Computed values

r²SCAN predicts that RhMnHfGe (F-43m) has an E_form of -0.44 eV per atom.
LDA gives Kr (Im-3m) (under 1 GPa pressure) a mean atomic volume of 34.7 Å3/atom.
r²SCAN predicts that GaSc5N6 (C2/m) has a mean atomic volume of 11.2 Å3/atom.
r2SCAN-L gives CdSiCl6 (R-3) a theoretical minimum direct band gap of 2.770 eV.